Calculations on interstitial hydrogen in the Σ5 (210)[001] symmetrical tilt grain boundary of face-centred cubic Cu (one H atom per 0.14 nm² of boundary, pulled along its normal at 0 K with the lateral lattice held, 30-site bicrystal 3.6 Å across at its narrowest with boundaries 12 Å apart, strain counted from the clean bicrystal's length, tension positive) with RPBE yield a σ_nn(ε = 0%) of -1.8 GPa, a σ_nn(ε = 3%) of 2.4 GPa, a σ_nn(ε = 6%) of 5.8 GPa, a σ_nn(ε = 9%) of 8.5 GPa, a σ_nn(ε = 12%) of 10.6 GPa and a σ_nn(ε = 13.5%) of 11.3 GPa. Calculations on one impact of a neutral 5 eV H atom on (100)-oriented silicon with 10.2 × 10¹⁴ chlorine atoms/cm² added to its bare p(2×2) asymmetric-dimer surface (incident along the normal, aimed at a point 0.1 Å from the highest Si atom, on a line that passes 1.85 Å from Cl 1.0 Å above the top and 0.10 Å from Si at the top, slab at 0 K, at the moment of the greatest force on the projectile) with PBEsol on r2SCAN geometries (remark: not checked against measurements; one trajectory, not a mean) yield a potential energy with respect to the substrate at rest and the projectile at infinite separation of 4.57 eV.